Simulation summary

According to revTPSS, hexagonal W₅B₂₁ [P6₃/m] has an energy of formation of -0.24 eV/atom.
At the SCAN level, vacancy-ordered double perovskite Cs₂TeBr₆ shows an energy of formation of -1.25 eV/atom.